Simulation summary

crystal & space group & theory & avg. distance from Rb to its 15 NNs [Å] & avg. distance from K to its 15 NNs [Å] \\
\hline
monoclinic ordered CsK$_{0.5}$Rb$_{0.5}$AuP & Pm, No. 6 & DFT (r2SCAN) & 3.870 & 3.873 \\